Calculated properties

cubic Cd$_{3}$PbTe$_{4}$ [Pm-3m, cubic]; GGA-PBEsol; DOS within ~0.2 eV of E$_{F}$: 0.276 states/eV per atom; isotropic shear modulus μ (Hill approximation): 23.82 GPa; VRH Young's modulus: 62.07 GPa; C$_{11}$: 101.7 GPa; C$_{12}$: 28.00 GPa; C$_{44}$: 17.66 GPa
trigonal Pd$_{2}$Sn$_{3}$ [P-3m1, trigonal], constrained to the Pd$_{2}$In$_{3}$ lattice; HSE; DOS within ~0.2 eV of E$_{F}$: 0.365 states/eV per atom
tetragonal In$_{2}$AlP$_{3}$ [I4/mmm, tetragonal], constrained to the In$_{2}$AlAs$_{3}$ lattice; r²SCAN+D4; DOS within ~0.2 eV of E$_{F}$: 0.481 states/eV per atom
monoclinic Pt$_{2}$Ni$_{3}$Al$_{5}$ [P2/m, monoclinic], ε_[001] = -2.4%, uniaxial; r²SCAN; DOS within ~0.2 eV of E$_{F}$: 0.336 states/eV per atom; E$_{strained}$ − E$_{unstrained}$: 2.481 meV per atom; longitudinal stress in uniaxial tension (+) or compression (−): -2.421 GPa
La4Au3Pb [Pmm2]; mBEEF; DOS within ~0.2 eV of E$_{F}$: 0.889 states/eV per atom
TiPd3Si5 [Imm2]; LAK; DOS within ~0.2 eV of E$_{F}$: 0.318 states/eV per atom
tetragonal Mg$_{3}$Co$_{4}$Ga [P4/mmm, tetragonal]; DFT-LDA; DOS within ~0.2 eV of E$_{F}$: 1.209 states/eV per atom; spin polarisation of the electronic states near the Fermi level: -52.13 %; largest local spin magnetic moment μ$_{spin}$: 0.643 μB
tetragonal Mn$_{2}$Ag [I4/mmm, tetragonal]; DFT-LDA (remark: not the ground state); DOS within ~0.2 eV of E$_{F}$: 0.792 states/eV per atom; average Fermi velocity: 3.167 10⁵ m/s; spin polarisation of the electronic states near the Fermi level: -2.09 %; largest local spin magnetic moment μ$_{spin}$: 3.192 μB
ZrTi4Co [P4/mmm]; PBEsol+SOC; DOS within ~0.2 eV of E$_{F}$: 1.117 states/eV per atom; largest local spin magnetic moment μ$_{spin}$: 0.006 μB
MnFe2Si [Fm-3m], -1% biaxial strain in the (001) plane; r²SCAN; DOS within ~0.2 eV of E$_{F}$: 0.923 states/eV per atom; average Fermi velocity: 3.012 10⁵ m/s; spin polarisation of the electronic states near the Fermi level: -31.25 %; largest local spin magnetic moment μ$_{spin}$: 2.546 μB
PoSe3 [Im-3m]; HSE; DOS within ~0.2 eV of E$_{F}$: 0.554 states/eV per atom; average Fermi velocity: 13.00 10⁵ m/s
tetragonal LaFeSi$_{3}$ [I4mm, tetragonal], ε_[110] = -3%, uniaxial; GGA-PBEsol; DOS within ~0.2 eV of E$_{F}$: 0.444 states/eV per atom; E$_{strained}$ − E$_{unstrained}$: 9.304 meV per atom; longitudinal stress in uniaxial tension (+) or compression (−): -6.115 GPa
orthorhombic ZrTaMo$_{4}$ [Cmmm, orthorhombic], +3.6% shear, axes [010] and [001]; MVS; DOS within ~0.2 eV of E$_{F}$: 0.523 states/eV per atom
orthorhombic NbW$_{2}$Pt$_{2}$Al$_{4}$ [C222, orthorhombic], P = 4 GPa; r²SCAN (remark: doubtful: the average over energy may be far from the value at the Fermi level itself, and can even change the other way); DOS within ~0.2 eV of E$_{F}$: 0.627 states/eV per atom
rhombohedral Pt$_{2}$RuAl$_{4}$ [R3m, rhombohedral]; optB88-vdW (remark: doubtful: the average over energy may be far from the value at the Fermi level itself, and can even change the other way); DOS within ~0.2 eV of E$_{F}$: 0.550 states/eV per atom
rhombohedral Ag$_{4}$In$_{2}$Sn [R-3m, rhombohedral]; rMS-RPBEl; DOS within ~0.2 eV of E$_{F}$: 0.339 states/eV per atom
monoclinic BaAs$_{3}$ [C2/m, monoclinic], +2% strain along the [001] axis, no transverse cell relaxation; r²SCAN-L; DOS within ~0.2 eV of E$_{F}$: 0.062 states/eV per atom
tetragonal TiNb$_{4}$ [I4/m, tetragonal]; HSE; DOS within ~0.2 eV of E$_{F}$: 1.204 states/eV per atom
tetragonal Pd$_{2}$Al [I4/mcm, tetragonal]; r²SCAN; DOS within ~0.2 eV of E$_{F}$: 0.347 states/eV per atom
hexagonal Cs$_{5}$KP$_{2}$ [P-6m2, hexagonal]; WC; DOS within ~0.2 eV of E$_{F}$: 0.261 states/eV per atom
orthorhombic TiPtSi$_{2}$ [Pmmm, orthorhombic], ε_[010] = -1%, uniaxial; r²SCAN; DOS within ~0.2 eV of E$_{F}$: 0.520 states/eV per atom; average Fermi velocity: 4.965 10⁵ m/s; E$_{strained}$ − E$_{unstrained}$: 0.265 meV per atom; longitudinal stress in uniaxial tension (+) or compression (−): -0.380 GPa
hexagonal Co$_{6}$BGa$_{2}$ [P-62m, hexagonal], ferromagnetic (0001) planes stacked antiferromagnetically; GGA-PBEsol; DOS within ~0.2 eV of E$_{F}$: 1.802 states/eV per atom; largest local spin magnetic moment μ$_{spin}$: 0.000 μB; energy relative to the ferromagnetically initialized state: 66.37 meV per Co atom
IrAgCu2Al4 [P3m1]; DFT-LDA; DOS within ~0.2 eV of E$_{F}$: 0.235 states/eV per atom
tetragonal Al$_{5}$PtCo$_{2}$ [I4/mmm, tetragonal]; optPBE-vdW; DOS within ~0.2 eV of E$_{F}$: 0.531 states/eV per atom; isotropic shear modulus μ (Hill approximation): 49.58 GPa; VRH Young's modulus: 133.2 GPa; C$_{11}$: 238.8 GPa; C$_{12}$: 80.76 GPa; C$_{13}$: 126.0 GPa